Simulation summary

r2SCAN run on In-Ga-Zn oxide (amorphous, 1:1:2 metal atomic ratio), Ga atom (bonded to 4 O; 3.34 Å from the defect) (the higher in coupling of 2 such) at an O vacancy (charge +2; the missing O was bonded to 2 In and 1 Ga; nearest metals In at 2.3 Å, In at 2.3 Å, Ga at 3.2 Å, Ga at 3.3 Å and Ga at 3.3 Å) (remark: such values missed their lab check; a learned potential made the glass; includes a lasting rearrangement of the glass) finished: ⁷¹Ga quadrupolar coupling constant C_Q = 12.9 MHz, EFG asymmetry parameter η = 0.72
r2SCAN run on monoclinic ZrO2 (P21/c), Si on Zr's site next to Ta on Zr's site, charge +1, C1 symmetry finished: average distance between the defect Si atom and 3 neighboring O atoms = 1.659 angstrom, total spin moment m_spin = 0 μ_B
r2SCAN with a full core hole run on indium zinc oxide (amorphous, 2 In per 1 Zn), O atom (neighbours Zn at 2.04 Å (which has 5 O), In at 2.08 Å (5 O), In at 2.14 Å (6 O), Zn at 2.22 Å (5 O)), quenched, defect-free, sample ID 1, 1 eV broadening applied, energy calibrant: measured ZnO peak (remark: not checked against measurements; a learned potential made the glass) finished: O K-edge XANES peak height (absolute cross section, peak 1 of 5) = 0.70 Mb, O K-edge XANES peak height (absolute cross section, 2nd of 5 peaks) = 0.88 Mb, O K-edge absorption cross section at the 3rd of 5 peaks = 0.69 Mb, O K-edge absorption cross section at the 4th of 5 peaks = 0.58 Mb, O K-edge absorption cross section at the 5th of 5 peaks = 0.42 Mb
r2SCAN run on monoclinic HfO2, Mg at the Hf position next to a H interstitial, total spin moment of 1 μB in the 0 charge state and 0 μB in the -1 charge state (remark: one charge is never the lowest (negative U); the host also self-traps holes; from an extrapolated curve; such barriers missed their lab check, and real ones can be far lower) finished: classical hole-capture energy barrier from the crossing of the configuration-coordinate curves, initial charge -1 = 0.21 eV, Eb (Marcus), hole capture, q = -1 = 0.24 eV
RPBE on rescaled r2SCAN geometries run on cubic Mo (Im-3m), Mn-N pair (Mn on Mo's site and interstitial N), supercell with 108 lattice sites (remark: not checked against measurements; the functionals find different magnetic states; the interaction reaches far, so further shells and periodic images may matter) finished: binding energy Eb in the most energetically favorable arrangement identified (positive values indicate attraction) = 0.775 eV
r2SCAN+rVV10 run on fluorinated α-Al2O3(0001), with 10.2 F per nm², reaction Al* + F* + Zn(C2H5)2(g) → Al(C2H5)* + ZnF(C2H5)(g) at a top Al atom (originally bonded to 3 F and 3 O), in a rebuilt form of the surface, 1.37 nm² cell (remark: not checked against measurements; a state may be metastable; the surface has many rebuilt forms, and lower ones may exist) finished: reaction energy of the ligand uptake step = 0.69 eV
ωB97M(2) with measured sublimation enthalpies and rev-vdW-DF2's formation energy of the solid run on reaction MoO2Cl2(g) + 10 SiHCl3(g) → MoSi2(s) + 8 SiCl4(g) + 3 H2(g) + 2 H2O(g), per MoO2Cl2 consumed (remark: the same calculation in ωB97M-V missed its lab check) finished: reaction enthalpy at 298 K = -3.20 eV
r2SCAN run on zincblende GaAs (F-43m), Pt interstitial, total spin moment of 1 μB in the +1 charge state and 0 μB in the 0 charge state (remark: such energies were too low in their lab check) finished: vertical emission energy for radiative electron capture at charge state +1 = 0.67 eV, vertical photoionization energy for hole emission from charge state +1 = 0.28 eV
RPBE run on S diffusion along the coincidence interface of Cu(111) with Si-terminated 3C-SiC(111), matched at 13:9 surface cells, rotated by 13.9°, SiC strained by -1.4% and -1.4% (remark: the same calculation in r2SCAN missed its lab check; an idealized interface; may depend on the cell's width) finished: minimum activation energy over directions, referenced to bulk diffusion = 0.61 eV, minimum Qgb plus segregation energy, relative to lattice diffusion = -0.66 eV
r2SCAN on r2SCAN+rVV10 geometries run on a-InGaZnO4 (6.9 OH/nm²), N atom (bonded to 2 C and Si, and to Ga of the surface) of intact adsorbed SiH2(NEt2)2, θ = 0.43 nm⁻² (remark: one small patch, and a learned potential made the glass; the surface is metastable, as it has a lower form; at best metastable, as a reacted form is lower; a bond of the surface opens) finished: initial-state Bader charge of N (no core hole) = -1.36 e, Bader charge of N with the core hole (hole charge included) = -1.25 e, gain in QTAIM electron population of the adsorbate due to the core hole (exaggerates the charge transfer) = 0.26
vdW-DF2 run on SiH2Cl2(ads) on the clean (001) surface of tetragonal W2N isotypic with β-Mo2N, adsorbed as the whole molecule, 0.68 per square nanometre (remark: the surface is metastable, as it has a lower form; at best metastable, as a reacted form is lower in r2SCAN+rVV10) finished: shortest adsorbate–surface Cl–W distance = 2.78 angstrom
PW6B95-D3(BJ)//ωB97X-D3(BJ) run on precursor complex in the gas-phase ligand metathesis of TaI5 with SiH(CH3)3 giving TaHI4 and SiI(CH3)3, S = 0 (remark: not checked against measurements) finished: enthalpy at 298 K with respect to the infinitely separated reactants = -59.4 kJ/mol